| Crystal | Theory | Remark | Result |
|---|---|---|---|
| P63mc CdSe(10-10) on Pnma MgB4(100) | r2SCAN+rVV10 | - | separation work 0.90 J/m^2; shortest nearest-neighbor distance across the interface 2.54 Å |
| PtAl(100) grown on rhombohedral Ga₂O₃(101̄1) | r2SCAN+rVV10 | this method failed a lab check: work of separation | separation work 1.97 J/m^2 |
| Pm-3m NdHg(100) on C2/c Li3TaO4(001) | r2SCAN+rVV10 | this method failed a lab check: work of separation | separation work 1.28 J/m^2 |
| Cu₃Sn(100) grown on YFeO₃(110) | r2SCAN+rVV10 | this method failed a lab check: work of separation | separation work 0.92 J/m^2 |
| P63/mmc Ho(10-11) on Im-3m Ta(110) | r2SCAN+rVV10 | - | separation work 3.08 J/m^2; shortest nearest-neighbor distance across the interface 2.97 Å; contact potential difference Φ(film) − Φ(substrate) -1.68 eV |
| P6/mmm YSi2(11-20) on Pnma NiGe(101) | r2SCAN+rVV10 | - | separation work 2.29 J/m^2; shortest nearest-neighbor distance across the interface 2.19 Å; contact potential difference Φ(film) − Φ(substrate) -0.99 eV |
| YVO₄(110) grown on MnPS₃(001) | r2SCAN+rVV10 | - | separation work 0.25 J/m^2; shortest nearest-neighbor distance across the interface 3.13 Å; potential step due to the interface dipole 0.05 eV |
| Tm(0001) grown on GaF₃(0001) | r2SCAN+rVV10 | this method failed a lab check: work of separation | separation work 5.05 J/m^2 |